When a (0 1 0) slab of monoclinic cadmium stannate (Cd2SnO4) (No. 12) (t_film = 8.2 Å) is calculated with DFT-LDA, the calculated minimum direct band gap is 0.655 eV.
When a (11-20) slab of rhombohedral Zn3BeS2Se2 (No. 160) (t_film = 3.8 Å) is calculated with HSE06 hybrid DFT, the calculated minimum direct band gap is 4.032 eV.
When the (11-20) surface of Pb2CdSnSe4 (R3m) (6.3 Å film) is calculated with r2SCAN meta-GGA, the calculated minimum direct band gap is 0.439 eV.
When a 2D sheet of monoclinic HgTeSe2 (No. 12) (2 layers thick) is calculated with evGW0@r²SCAN, the calculated minimum direct band gap is 1.923 eV.
We ran HSE12 on a (1 0 0) slab of tetragonal rubidium calcium chloride (RbCaCl3) (No. 127) (t_film = 3.7 Å) and found that its calculated minimum direct band gap is 5.947 eV.
When monoclinic Sr6SeTe5 (No. 12) is calculated with HSE12s, the calculated minimum direct band gap is 3.055 eV and the hole effective mass (harmonic mean over directions) is 0.381 mₑ.
We ran HSEsol on rhombohedral BeK4P2 (No. 166) and found that its calculated minimum direct band gap is 1.771 eV.
When a (1 1 0) slab of triclinic SnCsS3 (No. 2) (t_film = 7.2 Å) is calculated with HISS, the calculated minimum direct band gap is 3.633 eV. Experiment gives bulk SnCsS3 (triclinic, P-1) a band gap of 2.44 eV.
We ran v2-sregTM on a (0 1 0) slab of monoclinic HgCsBrI2 (No. 11) (t_film = 16.8 Å) and found that its calculated minimum direct band gap is 2.437 eV.
When the (010) surface of Cs2TlAs (Amm2) (5.6 Å film) is calculated with HSE12, the calculated minimum direct band gap is 1.014 eV.
When a (10-10) slab of trigonal AlGa2As3 (No. 157) (t_film = 6.0 Å) is calculated with r2SCAN meta-GGA, the calculated minimum direct band gap is 1.589 eV.
We ran HSE06 hybrid DFT on a (0 1 0) slab of orthorhombic ordered GaP0.2As0.6Sb0.2 (No. 44) (t_film = 4.0 Å) and found that its calculated minimum direct band gap is 1.700 eV.